Computed values

Compound & Symmetry & Case & expt. & Theory & Result \\
\hline
Rb2KRhF6 & Fm-3m & (110)-oriented surface, 6.3 Å film & - & hybrid DFT (HSE06) & computed smallest direct gap 4.444 eV \\
CdZn2O3 & I-4m2 & (100)-oriented surface, 8.3 Å film & - & hybrid DFT (HSE06) & computed smallest direct gap 2.059 eV \\
Y2GeCl2 & R-3m & 2D slab, 3 layers & - & HSE12s & computed smallest direct gap 0.999 eV \\
SrN6 & Fddd & (010)-oriented surface, 11.5 Å film & - & DFT (PBEsol) & computed smallest direct gap 3.560 eV \\
Cs3IrH6 & Fm-3m & (110)-oriented surface, 9.5 Å film & - & HISS+SOC & computed smallest direct gap 2.521 eV \\
SrAuSbTe3 & P21/m & (010) surface, 4.4 Å film & - & hybrid DFT (HSE06) & computed smallest direct gap 1.436 eV \\
Na4UO5 & I4/m & (001)-oriented surface, 6.9 Å film & - & DFT (r2SCAN) & computed smallest direct gap 1.957 eV \\
NaBeP & P-6m2 & - & - & hybrid DFT (HSE06) & computed smallest direct gap 2.288 eV \\
bismuth indate & Pna21 & (100)-oriented surface, 11.9 Å film & - & hybrid DFT (HSE06) & computed smallest direct gap 3.695 eV \\
SrO & - & (10-11) film, about 15 Å thick, with Se for the outermost O & - & HSE12 & computed smallest direct gap 2.005 eV \\
BaScCuSe3 & P21/m & (010) surface, 8.0 Å film & - & TM & computed smallest direct gap 1.671 eV \\
Sr2ZnWO6 & I4/m & (100) surface, 8.3 Å film & - & DFT (r2SCAN) & computed smallest direct gap 2.584 eV \\
Zn2PAt & I-42d & (110) surface, 6.3 Å film & - & hybrid DFT (HSE06) & computed smallest direct gap 2.953 eV \\
ZnSiO3 & Pnma & (100) surface, 9.8 Å film & - & HLE17 & computed smallest direct gap 3.583 eV \\
ilmenite-type ZnGeO3 & R-3 & (10-11) surface, 12.4 Å film & - & DFT (r2SCAN) & computed smallest direct gap 2.409 eV \\
HgN2 & C2/m & (010)-oriented surface, 8.7 Å film & - & hybrid DFT (HSE06) & computed smallest direct gap 2.382 eV \\
magnesium indium selenide & I-42m & (101)-oriented surface, 5.2 Å film & - & hybrid DFT (HSE06) & computed smallest direct gap 2.532 eV \\
AgCuIn2Se2Te2 & C2 & - & - & HSE12 & computed smallest direct gap 1.120 eV \\
SrTl2O2 & R-3m & 2D slab, 3 layers & - & HSE06+D3 & computed smallest direct gap 2.718 eV \\
Hf2ZrTiSe8 & C2/m & sheet, 3 layers & - & HSE12s & computed smallest direct gap 0.793 eV \\
LiTl2GaF6 & P-3m1 & (11-20)-oriented surface, 5.9 Å film & - & hybrid DFT (HSE06) & computed smallest direct gap 5.944 eV \\
AcBr2I & Cmcm & (100) surface, 9.6 Å film & - & hybrid DFT (HSE06) & computed smallest direct gap 3.900 eV \\
Sb2S3 & P-1 & sheet, 2 layers & bulk Sb2S3 (Pnma): smallest direct gap 1.72 eV (single crystal, optical absorption) & HSE12s & computed smallest direct gap 3.076 eV; hole mass (harmonic mean over directions) 1.721 m_e \\
yttrium fluoroselenide & P4/nmm & - & - & r2SCAN+D3(BJ)-ATM & computed smallest direct gap 1.448 eV \\